Simulation summary

O$_{4}$SnZr (P$\bar{3}$m1) / DFT (LDA) / cell volume per atom 13.1 Å³ per atom
ReW$_{3}$S$_{6}$Se$_{2}$ (P3m1) / DFT-PBE (remark: doubtful: it includes the strain energy of another functional's geometry) / enthalpy of formation -0.62 eV per atom
O$_{4}$SZn (F$\bar{4}$3m) / r2SCAN+rVV10 / CBM effective mass 0.52 m0
Fe$_{4}$Sb$_{2}$Zr$_{3}$ (P$\bar{6}$2m), +4.5% uniaxial strain along [11-20], other dimensions held / DFT-PBEsol (remark: doubtful: the average over energy may be far from the value at the Fermi level itself, and can even change the other way) / density of states within about 0.2 eV of the Fermi energy 0.839 states/eV per atom